Simulation summary

1. Ru (space group P63/mmc), adsorbed atomic S on the (0001) surface, unreconstructed, with the A step (close-packed, with a square microfacet), on the vicinal (01-19) surface with terraces 10.5 Å wide on average, between A and B steps in turn, one S per 8.1 Å of step, with S at the step, in an fcc hollow, bonded to 1 Ru of the step's edge and 2 Ru of the terrace: GGA-PBEsol vertical distance above the unrelaxed step edge 1.68 Å, lateral offset from the unrelaxed step edge toward the lower terrace -1.50 Å, nearest S–Ru separation 2.31 Å
2. Rh (space group Fm3̄m), atomic chlorine adsorbed on the (111) surface, (332) vicinal, no reconstruction, B step close-packed with triangular microfacet, terrace 12.3 Å, θ = 1 Cl per 8.0 Å of step, step-bound Cl, Rh coordination 1 (step edge), 1 (terrace): GGA-PBEsol vertical distance above the unrelaxed step edge 0.18 Å, lateral offset from the unrelaxed step edge toward the lower terrace 2.33 Å, nearest Cl–Rh separation 2.35 Å